Calculated properties

HSE06 gives neutral lithium in an interstitial position in NbS2Cl2 (C2/m) (supercell of 30 atoms) (remark: doubtful) a total spin magnetic moment of the cell of 1 μB.

PBE+rVV10L gives substitutional sulfur on the arsenic site (6-fold site) in a sheet of arsenic tritelluride (1-in-12 replacement) (remark: doubtful) a total spin magnetic moment of the cell of 0.365 μB and a maximum local spin moment of 0.053 μB.

r²SCAN predicts that a neutral germanium-site vacancy in SnGeSiN4 (P21/m) (supercell of 28 atoms) has a total spin magnetic moment of the cell of 4 μB and a maximum local spin moment of 0.701 μB.

PBE+D3(BJ) gives a neutral selenium-site vacancy (site 5 of 6) in HfZrSnSe6 (P3m1) (supercell of 36 atoms) (remark: doubtful: the moment doesn't fit the electron count, so bands are partly filled on this k-mesh) a total spin magnetic moment of the cell of 1.34 μB and a maximum local spin moment of 0.204 μB.